First-principles data

hydroxylated α-Al$_{2}$O$_{3}$(0001) termination with 15.3 μ-OH/nm², C atom (in a molecule with no bond to the surface; bonded to 3 H and N; one of 4 alike) of intact adsorbed Hf(NEtMe)4, coverage 0.73 × 10¹⁴ cm⁻²
functional: r2SCAN ΔSCF on r2SCAN+rVV10 geometries
remark: its lab check passed, but had no case like this
core-level C 1s binding energy (from the vacuum level of the adsorbate-free surface, calibrated to one measured line): 289.99 eV

hydroxylated monoclinic HfO2(001), with 7.6 bridging OH per nm², after adding 7.6 HF per nm², one impact of a neutral 25 eV Ar atom, incident along the normal, on a line that passes 1.80 Å from H 0.1 Å above the top and 0.96 Å from F 0.9 Å below the top, slab at 0 K, depths below the host's highest atom, negative above it
functional: r2SCAN molecular dynamics
remark: one trajectory, not a mean
distance from the projectile to its nearest atom (at 1.2 fs): 2.97 Å
distance from the projectile to its nearest atom (at 7.1 fs): 2.48 Å
distance from the projectile to its nearest atom (at 13 fs): 2.10 Å
distance from the projectile to its nearest atom (at 19 fs): 1.83 Å
distance from the projectile to its nearest atom (at 22.8 fs): 1.68 Å
distance from the projectile to its nearest atom (at 27.1 fs): 1.76 Å

gas-phase dissociation Ru(CO)4(py)⁺ → Ru(CO)3(py) + CO⁺, py: pyridine
functional: ωB97M-V//ωB97X-D3(BJ)
remark: not checked against measurements
dissociation energy at 0 K: 8.98 eV

reaction Ni(dmap)2(g) + 2 SiH(CH3)3(g) → Ni(s) + 2 Si(CH3)3(OCH(CH2N(CH3)2)(CH3))(g) + H2(g), dmap: 1-dimethylamino-2-propoxide
functional: optB88-vdW//rev-vdW-DF2
remark: this method missed its lab check, putting depositions too far uphill
electronic reaction energy: -2.32 eV
reaction free energy with each gas at 1 bar (200 °C): -2.46 eV
reaction free energy with each gas at 1 bar (300 °C): -2.49 eV
reaction free energy with each gas at 1 bar (400 °C): -2.52 eV

diamond cubic elemental silicon, Pt–S defect pair (PtSi–SSi), net spin moment: 0 μB for charge +2, 1 μB for charge +1
functional: DD-r2SCAN
remark: such values missed their lab check
relaxation energy (charge +2, from the geometry of charge +1): 0.12 eV
Huang Rhys factor (charge +2, from the geometry of charge +1): 5.4
effective phonon energy (charge +2, along the +2/+1 configuration coordinate): 22 meV
relaxation energy (charge +1, from the geometry of charge +2): 0.12 eV
Huang Rhys factor (charge +1, from the geometry of charge +2): 5.3
effective phonon energy (charge +1, along the +2/+1 configuration coordinate): 22 meV

O_i in the interfacial region of Al$_{2}$O$_{3}$ on Si(001), 0.6 Å into the Si from interface 2, the lower (001) face of Si against Al2O3, bonded to 2 Si at charge 0, bonded to 2 Al at charge -2
functional: hybrid DFT (HSE06)
remark: one site in one model; its depth differs with its charge
net spin moment (charge state -1): 1 μB
length of the O atom's shortest bond, to Si (charge state -1): 1.621 Å
intrinsic atomic orbital (IAO) charge of the O atom (charge state -1): -0.91 e
largest Hirshfeld spin of one atom, on Si (charge state -1): 0.47 μB

HfO$_{2}$ (orthorhombic, Pca21, polar) with 3.12% of the anions replaced by Se, Hf$_{32}$O$_{62}$Se$_{2}$ cell relaxed to zero stress, spatially uniform P reversal passing through the tetragonal configuration
functional: r2SCAN+rVV10
remark: the tetragonal structure is distorted
volume per cation site (at the transition state): 34.67 Å³
calculated band gap (at the transition state): 2.44 eV

bare ($\bar{1}$11) surface of monoclinic ZrO$_{2}$, etch step *OH + *OH → *O + H2O(g) (H2O forming from OH and a neighbouring OH; once the site has reacted with 2 HCl), 1.33 nm² surface cell
functional: r2SCAN+rVV10
O-H distance at the transition state (a bond that the reaction forms): 1.19 Å
O-H distance at the transition state (a bond that the reaction breaks): 1.31 Å
O-Zr distance at the transition state (a bond that the reaction breaks, shorter of two): 2.23 Å
O-Zr distance at the transition state (a bond that the reaction breaks, longer of two): 2.61 Å
lower bound on the transition state's imaginary frequency: 1083 cm-1

dissociation of adsorbed Ni(CO)$_{2}$ into adsorbed Ni(CO) and CO on Si-terminated NiSi$_{2}$(111) with 15.6 preadsorbed Ni atoms per nm², surface cell area 1.15 nm²
functional: harmonic transition-state theory on rev-vdW-DF2
remark: this method missed its lab check on clean surfaces' barriers
log10 of the forward rate constant in s⁻¹ (200 °C): 5.5
log10 of the forward rate constant in s⁻¹ (300 °C): 6.7
log10 of the forward rate constant in s⁻¹ (400 °C): 7.6
log10 of the backward rate constant in s⁻¹ (300 °C, per site at unit coverages): 8.2

amorphous oxide of In and Ga in the atomic ratio 1:1, O atom (bonded to 3 Ga; 3.03 Å from the defect) at an O vacancy (charge +2; the missing O was bonded to 1 In and 2 Ga; nearest metals Ga at 1.7 Å, Ga at 1.8 Å, In at 2.1 Å, Ga at 2.9 Å and Ga at 3.2 Å)
functional: DFT (r2SCAN)
remark: not checked against measurements; a learned potential made the glass; includes a lasting rearrangement of the glass; without the cell's charged background, about 0.2 eV higher per unit of positive charge; with the core hole its sign may differ
initial-state O 1s binding-energy shift (relative to its element's mean in the defect-free film): 0.26 eV
initial-state O 1s binding-energy shift (relative to the same atom without the defect): -0.21 eV

4H-SiC (P63mc), C on Si's site next to Cl on C's site, on the hexagonal site of C and the quasi-cubic site of Si, net spin 0 μB at charge +1 and 1 μB at charge 0
functional: HISS
remark: such values missed their lab check
relaxation energy (charge +1, from the geometry of charge 0): 0.82 eV
Huang Rhys factor (charge +1, from the geometry of charge 0): 15
effective phonon energy (charge +1, along the +1/0 configuration coordinate): 53 meV
relaxation energy (charge 0, from the geometry of charge +1): 0.66 eV
Huang Rhys factor (charge 0, from the geometry of charge +1): 12
effective phonon energy (charge 0, along the +1/0 configuration coordinate): 49 meV

MoO2Br2 adsorbed on Mo/Si-terminated tetragonal MoSi2(110)
functional: detailed balance with unit sticking on r2SCAN+rVV10//rev-vdW-DF2
remark: the same calculation in rev-vdW-DF2 missed its lab check on binding energies
log10 of the desorption rate constant in s⁻¹ (200 °C): -25.5
log10 of the desorption rate constant in s⁻¹ (300 °C): -17.8
log10 of the desorption rate constant in s⁻¹ (400 °C): -12.5

protolytic elimination of HI from Hf(OH)I$_{3}$ + H$_{2}$O to form Hf(OH)$_{2}$I$_{2}$ in the gas phase
functional: PBE0-D3(BJ)//ωB97X-D3(BJ)
remark: the same calculation in ωB97M-V missed its lab check on activation energies
activation enthalpy at 298 K (from separated reactants, singlet path): 20.3 kJ/mol

cubic boron monoarsenide (F$\bar{4}$3m), As–C defect pair (AsB–CAs), charge -1, C3v symmetry, atom: the defect's C, with 3 B and 1 As as neighbours
functional: DFT (r2SCAN)
remark: the cell may be too small; may depend on the cell's size and k-points
on-site force constant (stiffest axis, with all other atoms held): 21.9 eV/Å²
on-site force constant (middle axis, with all other atoms held): 21.8 eV/Å²
on-site force constant (softest axis, with all other atoms held): 8.50 eV/Å²

elementary step Ir(cyclo[CCH$_{2}$CH$_{2}$CHCHCH$_{2}$CH$_{2}$CH])(EtCp)(ads) → Ir(EtCp)(ads) + cyclo[CCH$_{2}$CH$_{2}$CHCHCH$_{2}$CH$_{2}$CH](ads) on Ir(111)
functional: harmonic transition-state theory on r2SCAN+rVV10//rev-vdW-DF2
remark: the same calculation in rev-vdW-DF2 missed its lab check on barriers; an adsorbate's ring lies on the surface, and has nearly left its metal; no saddle was found on the path
log10 of the forward rate constant in s⁻¹ (200 °C): -0.6
log10 of the forward rate constant in s⁻¹ (300 °C): 2.0
log10 of the forward rate constant in s⁻¹ (400 °C): 3.9

amorphous In-Ga-Zn oxide (In:Ga:Zn = 3:2:1), O atom (bonded to 2 In and 1 Ga; 3.28 Å from the defect) at an O vacancy (charge +2; the missing O was bonded to 2 In, 1 Ga and 1 Zn; nearest metals In at 2.5 Å, Zn at 2.5 Å, In at 2.6 Å, Ga at 3.1 Å and Ga at 3.1 Å)
functional: LAK on r2SCAN geometries
remark: such values missed their lab check; a learned potential made the glass
quadrupole coupling C_Q of ¹⁷O: 4.06 MHz